r2SCAN+rVV10 predicts that an F atom (bonded to Ti of the surface; one of 2 alike) of reacted XeF2 (split into Xe (with no bond to the surface) and 2 × F (on Ti)) on TiN(111) with a complete O monolayer at the would-be N positions and 1/3 ML of H bound to O (surface concentration Γ = 1.08 nm⁻²) (remark: an idealized termination; other products may be lower) has a bond length between adsorbate F and surface Ti of 1.80 Å and a height h above the top non-H atom of the adsorbate-free slab of 2.4 Å.